Computed values

compound	case	theory	remark	binding energy of the Mo 3d5/2 photoemission line (zero at the Fermi level, calibrated using one measured line) [eV]	Mo 3d5/2 core-level shift with respect to the substrate line [eV]
Mo(110) with half a monolayer of O adsorbed at three-fold hollows in a (2×1) pattern	surface Mo atom (bonded to 2 O and 10 Mo, and to O of the adsorbate; 1.1 Å below the adsorbate-free surface's top heavy atom) beside intact adsorbed Hf(OMe)4, areal coverage of 0.89 per square nanometer	RPBE ΔSCF on r2SCAN+rVV10 geometries	its lab check passed, but had no case like this	228.28	0.38